## AlIn2GaTe2Se2 in C2
GGA-PBEsol results
remark: doubtful: the cell and its end members may not have kept one structure
mixing energy relative to In3GaTe2Se2 and Al3GaTe2Se2 in the C2 structure: 60.51 meV per atom